Nb5In (P4/mmm) by DFT-PBEsol -> lowest optical-branch frequency at the BZ center (negative for an imaginary mode) 88.47 cm^-1
Ca4Au4Bi3As (Imm2) by PET-OMat-S (machine-learned potential) -> lowest optical-branch frequency at the BZ center (negative for an imaginary mode) -38.93 cm^-1
cubic titanium trialuminide, +1% uniaxial strain along [110] by DFT (LDA) -> lowest optical-branch frequency at the BZ center (negative for an imaginary mode) 261.4 cm^-1
rhombohedral Ni3IrLu2 (#166) by DFT-PBEsol -> lowest optical-branch frequency at the BZ center (negative for an imaginary mode) 90.06 cm^-1
MgBeZn2Te4 (P3m1) by r²SCAN+D3(BJ)-ATM -> lowest optical-branch frequency at the BZ center (negative for an imaginary mode) 33.34 cm^-1, mean high-frequency relative permittivity 6.732, long-wavelength refractive index n∞ averaged over polarisation directions 2.595, ne − no 0.005
monoclinic V2HfSnS8 (#10), on the lattice of SnHfNb2S8 by rVV10 -> lowest optical-branch frequency at the BZ center (negative for an imaginary mode) -148.9 cm^-1
NdCu2Ge2 (I4/mmm) by MACE-MPA-0 (machine-learned potential) -> lowest optical-branch frequency at the BZ center (negative for an imaginary mode) 30.98 cm^-1
tetragonal NiMoTiHf (#99) by PET-OMat-S (machine-learned potential) -> lowest optical-branch frequency at the BZ center (negative for an imaginary mode) 95.24 cm^-1
Zn6SSe4Te (P3m1) by DFT (r2SCAN) -> lowest optical-branch frequency at the BZ center (negative for an imaginary mode) 31.65 cm^-1, average lattice thermal conductivity at 300 K 10.16 W/m·K, lattice contribution to the thermal conductivity normal to the c axis at 300 K 11.35 W/m·K, κl,avg (300 K, no isotope scattering) 10.58 W/m·K
orthorhombic scandium monogermanide (ScGe) (#63) by PET-OMAD-S (machine-learned potential) -> lowest optical-branch frequency at the BZ center (negative for an imaginary mode) 108.0 cm^-1
monoclinic In4N3Sb (#6) by PET-OMat-S (machine-learned potential) -> lowest optical-branch frequency at the BZ center (negative for an imaginary mode) 48.83 cm^-1
Cs2SrGe2Se2S2 (C2/m), on the lattice of Cs2SrSn2Se2S2 by DFT (r2SCAN) -> lowest optical-branch frequency at the BZ center (negative for an imaginary mode) 25.56 cm^-1